crystal & symmetry & case & functional & remark & on-site force constant of S (softest direction) [eV/Å²] & on-site force constant of S (intermediate direction) [eV/Å²] & on-site force constant of S (stiffest direction) [eV/Å²] \\
\hline
diamond cubic Si & Fd-3m & S on Si's site, neutral & PBEsol & rough, as its electronic state depends on the k-points; the force constants are rough; sensitive to a small gap between the defect's levels & 4.3 & 4.3 & 6.8 \\